DFT results

HSE06 ΔSCF on r2SCAN+rVV10 geometries run on amorphous SiO2 with 4.1 OH per nm², N atom (in a molecule with no bond to the surface; bonded to 2 C and Si; accepting an H bond from O; one of 2 alike) of intact adsorbed SiMe2(NMe2)2, coverage 0.69 per nm² (remark: its lab check passed, but had no case like this; one small patch, and a learned potential made the glass; the surface is metastable, as it has a lower form) finished: core-level N 1s binding energy (from the vacuum level of the adsorbate-free surface, calibrated to one measured line) = 404.72 eV
HSE06 ΔSCF on r2SCAN+rVV10 geometries run on β-Si3N4(0001) with 6.0 NH2 and 6.0 NH per nm², surface N atom (bonded to Si, and to Mo of the adsorbate; accepting an H bond from N; level with the adsorbate-free surface's top heavy atom) beside the adsorbed product of the step N-MoF5* + NH3 → N-MoF4(NH2)* + HF (earlier: MoF6 binds at N-H and loses F as HF), coverage 0.67 per nm² (remark: its lab check passed, but had no case like this; the product may have lower forms; less sure, as electrons probably drifted into a level that the hole pulls down) finished: core-level N 1s binding energy (from the vacuum level of the adsorbate-free surface, calibrated to one measured line) = 401.00 eV, core-level N 1s binding-energy shift (relative to the substrate's own line) = 0.57 eV